Simulation summary

crystal & space group & case & lab value & method & remark & result \\
\hline
manganese chromium tantalum oxide (MnCr2TaO8) & Cmmm, No. 65 & - & - & DFT-HSE06 & not the ground state & net magnetic moment μ 0.67 μB per atom \\
hafnium tin platinum sulfide (HfSnPtS6) & - & Bi substituting for Pt in a sheet, on 1 of 4 sublattice sites & - & DFT-r2SCAN & - & lattice parameter a 6.301 Å; thickness between the outermost atoms 2.996 Å; average bond length at the dopant site (6 nearest neighbors) 2.692 Å; change in the in-plane area per atom 2.200 % \\
HfNi2Te3 & C2/m & (001) surface, 14.2 Å film & - & DFT-r2SCAN & - & E_vac − E_F 4.69 eV \\
ordered GaAs0.125Sb0.875 & Amm2, No. 38 & neutral interstitial As, supercell of 32 atoms & - & r²SCAN+D3(BJ)-ATM & - & total spin magnetic moment of the cell 1 μ_B; highest spin magnetic moment among all atomic sites 0.317 μ_B \\
Ta-Fe-Rh-Zn compound TaFeRhZn & F-43m, No. 216 & Sn substituting for Ta, on 1 of 8 sublattice sites & - & DFT-PBEsol & - & density of states within about 0.4 eV of the Fermi energy 0.414 states/eV per atom \\
beryllium arsenide (BeAs2) & C2/c, No. 15 & Sb substituting for As (site 2 of 5), on 1 of 16 sublattice sites & - & DFT-HSE06 & - & computed maximum gap around the Fermi energy 0.979 eV; computed HOMO-LUMO gap 0.979 eV \\
Pt-Au-Mg-Ag compound Pt4Au4MgAg7 & R3m, No. 160 & - & - & DFT-PBEsol & doubtful & density of states within about 0.4 eV of the Fermi energy 0.392 states/eV per atom \\
strontium orthosilicate & Fddd, No. 70 & - & - & DFT-PBEsol & - & lowest optical phonon frequency at Γ (imaginary shown as negative) 67.40 cm^-1 \\
Mg-La-Zn-In compound MgLaZnIn & F-43m, No. 216 & - & - & DFT-r2SCAN & - & lattice parameter a 7.316 Å \\
Hf-Co-Sn compound HfCoSn & P-62c, No. 190 & neutral Sn-on-Co antisite defect (9-fold site), 36-site supercell, all Δμ = 0 relative to the elemental phases & - & DFT-PBEsol & - & ΔE_f 4.01 eV \\
scandium(III) telluride & Fddd, No. 70 & (100) surface, 4.1 Å thick layer & - & DFT-HSE06 & - & mean nearest-neighbor separation 2.729 Å; film thickness measured between the outermost atomic centers 3.234 Å; minimum interatomic distance 2.686 Å \\
SnGeSi10 & Pmm2 & Co substituting for Si (site 7 of 10), 1 in 20 & - & DFT-r2SCAN & - & lattice parameter a 3.913 Å; b-axis length 3.907 Å; length of lattice vector c 16.50 Å; average bond length at the dopant site (4 nearest neighbors) 2.243 Å; relative change in volume per atom -1.761 % \\
Zr-Pt-Ga compound Zr2Pt2Ga & C2/c, No. 15 & (010) surface, 11.2 Å thick layer & - & DFT-r2SCAN & - & mean nearest-neighbor separation 2.639 Å; film thickness measured between the outermost atomic centers 9.482 Å; minimum interatomic distance 2.529 Å \\
YPdZn & P-62m & - & - & optPBE-vdW & - & density of states within about 0.4 eV of the Fermi energy 0.661 states/eV per atom \\
scandium dioxide & C2/m, No. 12 & - & - & DFT-r2SCAN & - & lattice parameter a 6.569 Å; b-axis length 3.368 Å; length of lattice vector c 5.745 Å \\
hafnium zinc carbide (Hf2ZnC) & P63/mmc, No. 194 & (10-10) surface, 8.4 Å thick layer & - & DFT-HSE06 & - & E_vac − E_F 3.68 eV \\
orthorhombic-I zirconia & - & (010) surface, 5.0 Å thick layer & ZrO2 (phase not stated): mean surface energy 0.6 J/m² & HISS & doubtful: it includes the strain energy of another functional's geometry & γ_surf 1.79 J/m2 \\
Ru-Ir-Cu compound RuIrCu & P4/nmm, No. 129 & (101) surface, 10.4 Å thick layer & - & DFT-PBEsol & - & density of states within about 0.2 eV of the Fermi energy 0.992 states/eV per atom \\
Y2HfGa2 & P4/mbm & - & - & DFT (LDA) & doubtful: it includes the strain energy of another functional's geometry & ΔE_f -0.46 eV/atom \\
Sr-Rh-Sn compound SrRh2Sn2 & I4/mmm, No. 139 & (100) surface, 4.4 Å thick layer & - & DFT-r2SCAN & - & mean nearest-neighbor separation 2.717 Å; film thickness measured between the outermost atomic centers 3.015 Å; minimum interatomic distance 2.609 Å \\
Sc4Ru3Si & - & (110) film, about 9 Å thick (on the ordered crystal's own axes), with Os for the outermost Ru & - & DFT-r2SCAN & - & density of states within about 0.2 eV of the Fermi energy 0.788 states/eV per atom \\
Hf-Pd-In compound HfPd5In4 & P4/mmm, No. 123 & (110) surface, 4.7 Å thick layer & - & HISS & - & density of states within about 0.2 eV of the Fermi energy 0.419 states/eV per atom \\
ordered Sn0.3Ge0.7 & I-4m2, No. 119 & neutral Sn vacancy (next to 4 Sn), supercell of 30 atoms & - & SCAN & - & density of states within about 0.4 eV of the Fermi energy 0.140 states/eV per atom \\
TiRu2Ni3Al4 & - & (110) film, about 8 Å thick & - & DFT (LDA) & - & computed band gap E_g 0.00 eV \\
Sc-Pd-Sn compound ScPd6Sn2 & P-62m, No. 189 & (10-10) surface, 12.9 Å thick layer & - & SCAN+rVV10 & - & E_vac − E_F 4.76 eV \\
Nb3N2 & R-3c & - & - & mBEEF & doubtful: it includes the strain energy of another functional's geometry & ΔE_f -1.03 eV/atom \\
Ba-Cu-Sn compound BaCuSn & P-6m2, No. 187 & Ni substituting for Cu, on 1 of 8 sublattice sites & - & PBEsol+DMFT & - & maximum dynamically screened moment of a d shell in the paramagnetic state 0.248 μ_B; largest unscreened (instantaneous) d-shell local moment 0.965 μ_B \\
hafnium zirconium rhodium antimonide (Hf3Zr3RhSb2) & P31m, No. 157 & Ta substituting for Hf, on 1 of 9 sublattice sites & - & DFT-PBEsol & - & density of states within about 0.4 eV of the Fermi energy 0.717 states/eV per atom \\
ordered Hf0.25Zr0.25Ti1.5Mn & I4/mmm, No. 139 & - & - & DFT-r2SCAN & - & bulk modulus B_0 143 GPa \\
Mg-La-Ir compound Mg4LaIr2 & P42/mnm, No. 136 & (100) surface, 4.2 Å thick layer & - & vdW-DF-C09 & doubtful: it includes the strain energy of another functional's geometry & γ_surf 1.55 J/m2 \\
Bi2Sb3GaTe9 & Cm & sheet, 1 layer & - & N12 & doubtful & E_vac − E_VBM 4.73 eV \\
Al3P2Sb & Imm2 & (010) surface, 12.1 Å film & - & DFT-PBEsol & - & electron affinity χ 4.49 eV \\